Compound  System  Method  Remark  Bond length O-H [Å]  Bond length O-Pt (to the surface) [Å]  Height above the adsorbate-free surface's top heavy atom [Å]
Pt(111), with a quarter layer of O in fcc hollows (2×2)  O atom (in OH; bonded to H, and to Pt of the surface) of reacted acetic acid (split into C2H3O (on O and Pt) and OH (on Pt)), coverage 0.94 per nm²  r2SCAN+rVV10  other products may be lower  0.97  1.98  0.9